slab model of the monoclinic ZrO₂ (001) surface (P21/c, free-standing, 6 cation layers), at -1.5% biaxial strain, bare; r²SCAN on r²SCAN+rVV10 geometries (remark: not checked against measurements); surface formation energy (mean of both faces, relative to the equally strained crystal) 1.51 J m-2; excess energy over the strain-free bulk monoclinic polymorph (P21/c) 433.8 meV per cation; energy of the corresponding bulk at the same strain with respect to unstrained monoclinic (P21/c) bulk 24.6 meV per cation; absolute electrostatic potential energy difference between the vacuum regions on either side of the slab 0.00 eV
free-standing Hf₀.₅Zr₀.₅O₂ slab (parent phase: polar orthorhombic Pca21, orientation: (110), cation layers: 8), polar axis c, Hf and Zr in alternate planes, with 1 × (O replaced by 2 Cl) on each face per 37 Å² cell; r²SCAN+rVV10 (remark: not checked against measurements); surface formation energy (mean of both faces, relative to the crystal and free HCl and H2O at 0 K) 0.74 J m-2; excess energy over the bulk monoclinic (P21/c) polymorph and free HCl and H₂O molecules at 0 K 251.0 meV per cation; E(parent bulk) − E(monoclinic P21/c bulk) 39.3 meV per cation; reaction energy ΔEr of the pristine film with HCl, releasing H₂O, per O replaced by 2 Cl (negative if favourable) -2.817 eV; absolute electrostatic potential energy difference between the vacuum regions on either side of the slab 0.00 eV; change in ionization potential relative to the bare film (from the bulk VBM, averaged over both surfaces) 2.72 eV
antipolar Pbca HfO₂ (001) slab in vacuum (6 cation layers), indexed on a 10.0 × 5.2 × 5.0 Å cell, at +1.5% biaxial strain, bare; LDA on r²SCAN+rVV10 geometries (remark: not checked against measurements); surface formation energy (mean of both faces, relative to the equally strained crystal) 2.05 J m-2; excess energy over the strain-free bulk monoclinic polymorph (P21/c) 645.3 meV per cation; energy of the corresponding bulk at the same strain with respect to unstrained monoclinic (P21/c) bulk 72.9 meV per cation; absolute electrostatic potential energy difference between the vacuum regions on either side of the slab 0.00 eV